DFT results

CuAuIn4 (space group P4/mmm) by PET-OMat-S (machine-learned potential) (remark: without LO-TO splitting) → highest optical phonon frequency at Γ 150 cm⁻¹
Cd2 O6 Sr1 Te1 (space group R-3, no. 148) by MACE-MPA-0+D3(BJ) (machine-learned potential) (remark: without LO-TO splitting) → highest optical phonon frequency at Γ 689 cm⁻¹
ordered Sr0.25Ca0.75S (space group P4/mmm, no. 123) by DFT-LDA (remark: without LO-TO splitting) → highest optical phonon frequency at Γ 293 cm⁻¹
Pb4 S3 Se2 Sn1 (space group Imm2, no. 44), -1% biaxial strain in the (100) plane by SevenNet-l3i5 (machine-learned potential) (remark: without LO-TO splitting) → highest optical phonon frequency at Γ 207 cm⁻¹
Ca3 F3 N1 (space group P21/m, no. 11) by DFT (PBEsol) (remark: without LO-TO splitting) → highest optical phonon frequency at Γ 499 cm⁻¹
LaRhP (space group I41md) by r2SCAN meta-GGA (remark: without LO-TO splitting) → highest optical phonon frequency at Γ 316 cm⁻¹
Cu1 Nb1 Pt2 (space group P4/mmm, no. 123) by HSE06 hybrid DFT (remark: without LO-TO splitting) → highest optical phonon frequency at Γ 193 cm⁻¹
Co4 Ni1 Pt1 (space group P6/mmm, no. 191), at 3 GPa by EAM (force field) (remark: without LO-TO splitting) → highest optical phonon frequency at Γ 323 cm⁻¹
Hf1 N6 Y4 Zr1 (space group C2/m, no. 12) by r2SCAN meta-GGA (remark: without LO-TO splitting) → highest optical phonon frequency at Γ 575 cm⁻¹
Cs1 K1 Se1 (space group P4/nmm, no. 129) by r2SCAN meta-GGA (remark: without LO-TO splitting) → highest optical phonon frequency at Γ 148 cm⁻¹
Al3 Ir1 Ti1 W1 (space group Amm2, no. 38) by DFT (PBEsol) (remark: without LO-TO splitting) → highest optical phonon frequency at Γ 381 cm⁻¹
Cd1 Se2 Te2 Zn3 (space group Pm, no. 6), -1.2% biaxial strain in the (010) plane by Stillinger-Weber (force field) (remark: without LO-TO splitting) → highest optical phonon frequency at Γ 309 cm⁻¹
MgZn3Se2Te2 (space group P3m1), at 8 GPa by CHGNet 0.3.0 (machine-learned potential) (remark: without LO-TO splitting) → highest optical phonon frequency at Γ 366 cm⁻¹
C4 Si3 Ti1 (space group P-4m2, no. 115), at 16 GPa by r2SCAN meta-GGA (remark: without LO-TO splitting) → highest optical phonon frequency at Γ 937 cm⁻¹
Al4 Cu1 (space group I4/mmm, no. 139) by DFT (PBEsol) (remark: without LO-TO splitting) → highest optical phonon frequency at Γ 317 cm⁻¹
Ba1 Ni2 P2 (space group I4/mmm, no. 139) by CHGNet 0.3.0 (machine-learned potential) (remark: without LO-TO splitting) → highest optical phonon frequency at Γ 267 cm⁻¹